Calculated properties

SiO2(101) (α-cristobalite, 4.9 single silanols/nm²), reaction O-SiMe2Cl* + H2O → O-SiMe2(OH)* + HCl (co-reactant's ligand exchange; following O-H* + SiMe2Cl2 → O-SiMe2Cl* + HCl; the grafted Si is bonded to one O of the surface), simulation box cross-sectional area: 1.63 nm2 by transition-state theory on RPBE//r2SCAN+rVV10 (remark: r2SCAN+rVV10 missed its lab check on barriers; a higher saddle may lie on the way) => log10 of the rate constant of crossing the barrier in s⁻¹ (from the adsorbed state, 300 °C) -0.2, log10 of the rate constant of crossing the barrier in s⁻¹ (from the adsorbed state, 400 °C) 1.4